Calculated properties

Compound  Symmetry  System  Functional  Remark  Result
Zn on Ta's site in amorphous Ta75Si25  -  mean over sites  PBEsol on r2SCAN geometries  not checked against measurements; a learned potential made the glass; some hops end in hardly any well; sites were chosen for an easy hop of the host's atom  barrier to hop into a neighbouring Ta vacancy 0.25 eV; activation energy of the vacancy hop relative to Ta's own (barrier difference less binding) -0.29 eV
HfZrO4  Pc, No. 7  F dopant on an O site adjacent to an Al dopant on a Zr site, polar orthorhombic phase, Hf and Zr in alternate (001) planes, charge -1, spin 1/2, on the O site with 1 Hf and 2 Zr at a mean 2.11 Å, about C1 symmetry, nucleus: F with 1 Al at 1.93 Å, 1 Hf at 2.42 Å and 1 Zr at 2.47 Å, part of the defect, 2.47 Å from the atom with the most spin  HSE  -  net spin on the atom (in its Voronoi cell) 0.052 electrons; net s spin on the atom (in its PAW sphere) 0.001 electrons; net p spin on the atom (in its PAW sphere) 0.008 electrons
theta-Al2O3  C2/m  F on O's site next to Mg on Al's site, charge -1, spin 1/2, on the O site with 3 Al at a mean 1.83 Å and the Al site with 6 O at a mean 1.93 Å, about C1 symmetry, nucleus: Al with 3 O at 1.77 to 1.80 Å and 1 F at 1.89 Å, with the most spin  PBEsol on HSE06 geometries  this charge is never the stable one  quadrupole coupling eQVzz/h of ²⁷Al 9.20 MHz; net spin on the atom (in its Voronoi cell) 0.254 electrons
c-Si  -  F interstitial adjacent to substitutional Pt, net magnetization 1 μB (q = 0), 0 μB (q = -1), metastable geometry for q = -1  DD-r2SCAN  such values missed their lab check  relaxation energy (charge 0, from the geometry of charge -1) 0.14 eV; Huang Rhys factor (charge 0, from the geometry of charge -1) 8.2; effective phonon energy (charge 0, along the 0/-1 configuration coordinate) 17 meV; relaxation energy (charge -1, from the geometry of charge 0) 0.12 eV; Huang Rhys factor (charge -1, from the geometry of charge 0) 7.7; effective phonon energy (charge -1, along the 0/-1 configuration coordinate) 16 meV
interstitial O in the Cu(100) subsurface  -  3 O adatoms per cell (5.1 nm⁻²), the most weakly bound one moved to its preferred site between 2.15 and 4.3 Å deep while the rest remain adsorbed  r2SCAN+rVV10 on rescaled rev-vdW-DF2 geometries  the same calculation in rev-vdW-DF2 missed its lab check on pure metals  energy relative to O on the surface 1.95 eV
interstitial H in amorphous InGaZnO4 of low density (5.53 g/cm³)  -  168-atom sample no. 8  r2SCAN + transition-state theory  a learned potential made the glass; the activation energy is too high, to judge by measurements  log10 of the defect's diffusivity in cm²/s (at 100 °C, Fermi level at the conduction band minimum, with trapping at charge -1) -17.8; log10 of the defect's diffusivity in cm²/s (at 200 °C, Fermi level at the conduction band minimum, with trapping at charge -1) -14.3; log10 of the defect's diffusivity in cm²/s (at 300 °C, Fermi level at the conduction band minimum, with trapping at charge -1) -12.0; log10 of the defect's diffusivity in cm²/s (at 400 °C, Fermi level at the conduction band minimum, with trapping at charge -1) -10.4
non-crystalline Ga-Zn oxide of metal composition Ga:Zn = 1:2  -  O atom (bonded to 2 Ga and 1 Zn; 3.23 Å from the defect) at an O vacancy holding two H (charge 0; as two H on metals; the missing O was bonded to 1 Ga and 3 Zn; nearest metals Ga at 1.8 Å, Zn at 2.1 Å, Zn at 2.2 Å, Zn at 3.1 Å and Zn at 3.2 Å)  r²SCAN  such values missed their lab check; a learned potential made the glass; includes a lasting rearrangement of the glass  quadrupole coupling C_Q of ¹⁷O 5.32 MHz; field-gradient asymmetry η 0.66
N_O+H near the a-SiO2/a-InGaZnO4 interface (model 2)  -  a-InGaZnO4 side of interface 1, d = 6.4 Å  HSE  one site in one model; shallow levels aren't counted; includes a wider rearrangement of the stack; a more oxidized form may be more stable; its depth differs with its charge  stable charge with the Fermi level at the VBM of amorphous InGaZnO4 6 e; stable charge with the Fermi level at the CBM of amorphous InGaZnO4 0.00 e